DFT results

DFT-PBE run on face-centered cubic Ag(110) surface, 5.7 Å slab finished: surface formation energy = 0.9 J/m2; vs measured: Ag (Fm-3m): mean surface energy 1.14 J/m²
DFT (LDA) run on wurtzite MgTe(11-20) surface (#186), 11.4 Å slab finished: ionization potential = 6.2 eV